With rigid-ion Morse (force field), we obtain for Ba2ZrTiO6 [P4mm] (remark: doubtful) an elastic stiffness coefficient c44 of 101.2 GPa, a νH of 0.263, a longitudinal wave speed cL in a polycrystal of 6.970 km/s, a speed of sound (shear waves, polycrystal) of 3.951 km/s and a Debye temperature from elastic wave velocities of 545.8 K.